Simulation summary

[r2SCAN] TiTaRu2 (P4/mmm, no. 123): average Fermi velocity = 3.278 10⁵ m/s
[PBE] MnAu (R-3m, no. 166) (remark: not the ground state): average Fermi velocity = 7.068 10⁵ m/s, largest local magnetic moment (spin contribution) = 4.178 μ_B [measured: MnAu (distorted CsCl type, P4/mmm): ordered moment = 3.5 μB (for Mn)]
[rSCAN] NaSb (P4/mmm): average Fermi velocity = 11.69 10⁵ m/s
[WC] LuIn3 (Pm-3m, no. 221) (remark: doubtful): average Fermi velocity = 7.455 10⁵ m/s
[PBE] TiVSi2 (Cmmm, no. 65), at 4 GPa (remark: doubtful): average Fermi velocity = 3.330 10⁵ m/s
[WC] B2 IrAl: average Fermi velocity = 4.325 10⁵ m/s, Drude plasma energy ħω_p averaged over directions = 4.387 eV, bulk resistivity × MFP, directional mean = 22.81 10⁻¹⁶ Ω m²
[revPBE] Hg2AsCl (R3m, no. 160) (remark: doubtful): average Fermi velocity = 3.103 10⁵ m/s
[PBE] ZrAl2Sn (Pmm2, no. 25), +2% uniaxial strain along [100], other dimensions held (remark: doubtful): average Fermi velocity = 4.693 10⁵ m/s
[SCAN] TiCoAgAl (P4mm, no. 99) (remark: doubtful): average Fermi velocity = 2.642 10⁵ m/s
[r2SCAN] CsCl-type ZrPt (remark: doubtful): average Fermi velocity = 5.912 10⁵ m/s
[rSCAN] AlSn (P3m1, no. 156) (remark: doubtful): average Fermi velocity = 9.915 10⁵ m/s
[PBE+D3(BJ)] CuS (P42/mmc), at 20 GPa: average Fermi velocity = 6.680 10⁵ m/s
[revPBE] AgBi2 (R-3m, no. 166) (remark: doubtful): average Fermi velocity = 10.66 10⁵ m/s
[LAK] Mn3Si (Pm-3m, no. 221), on the lattice of Ni3Si (remark: doubtful): average Fermi velocity = 2.127 10⁵ m/s
[LAK] TiVMnFe (P4mm, no. 99), at 5 GPa: average Fermi velocity = 4.497 10⁵ m/s
[PBE] EuO (Fm-3m, no. 225), +1% uniaxial strain along [111], other dimensions held: average Fermi velocity = 1.345 10⁵ m/s, largest local magnetic moment (spin contribution) = 6.576 μ_B, E_strained − E_unstrained = 0.559 meV per atom, longitudinal stress in uniaxial tension (+) or compression (−) = 1.705 GPa [measured: unstrained EuO (rock salt, Fm-3m): ordered moment = 6.9 μB (for Eu)]
[PBEsol+D3(BJ)] LiGa3 (Pm-3m, no. 221), on the lattice of LiAl3 (remark: doubtful): average Fermi velocity = 13.17 10⁵ m/s
[r2SCAN+D3(BJ)] simple cubic As (remark: doubtful): average Fermi velocity = 16.63 10⁵ m/s
[r2SCAN] Nb2CN (P4/mmm, no. 123), +4.5% shear strain between [001] and [110]: average Fermi velocity = 7.903 10⁵ m/s, E_strained − E_unstrained = 9.871 meV per atom, shearing stress (τ) = 6.534 GPa
[vdW-DF-cx] simple cubic Bi (remark: doubtful): average Fermi velocity = 16.71 10⁵ m/s
[PBEsol] SnAl2 (P-3m1), on the lattice of GaAl2 (remark: doubtful): average Fermi velocity = 13.34 10⁵ m/s
[LDA] GaAlNSb (P3m1, no. 156) (remark: doubtful): average Fermi velocity = 8.009 10⁵ m/s
[PBEsol] Eu2STe (P4/mmm): average Fermi velocity = 1.378 10⁵ m/s, largest local magnetic moment (spin contribution) = 6.757 μ_B
[r2SCAN] 2H-Au: average Fermi velocity = 13.45 10⁵ m/s, G_VRH = 23.41 GPa, E_Hill = 66.79 GPa, C11 = 189.9 GPa, C12 = 146.8 GPa, C13 = 123.6 GPa [measured: Au (Fm-3m): shear modulus = 27 GPa (approximate value); Au (fcc, Fm-3m): Young's modulus = 80 GPa (293 K)]
[PW91] layered LiNiO2 (R-3m, no. 166), +1.5% biaxial strain in the (0001) plane: average Fermi velocity = 1.562 10⁵ m/s, spin polarization P close to the Fermi level = 99.99 %, largest local magnetic moment (spin contribution) = 0.788 μ_B
[PBEsol] LiIn2 (P-3m1): average Fermi velocity = 9.664 10⁵ m/s
[r2SCAN] CoAl3 (Pm-3m), -3% uniaxial strain along [111] (remark: doubtful): average Fermi velocity = 5.812 10⁵ m/s
[PBEsol] CuAl3 (R-3m, no. 166) (remark: doubtful): average Fermi velocity = 9.189 10⁵ m/s
[PBE] InGaNSb (R3m, no. 160), +1.6% biaxial strain in the (10-10) plane (remark: doubtful): average Fermi velocity = 4.284 10⁵ m/s, E_strained − E_unstrained = 2.752 meV per atom
[PBE] SiGe (P63/mmc, no. 194): average Fermi velocity = 11.71 10⁵ m/s, ΔE (vs. Pmm2 phase) = 318.4 meV per atom
[r2SCAN] TaAl (P4/mmm, no. 123): average Fermi velocity = 5.736 10⁵ m/s
[r2SCAN] hcp Li (P63/mmc, no. 194) (remark: doubtful): average Fermi velocity = 8.702 10⁵ m/s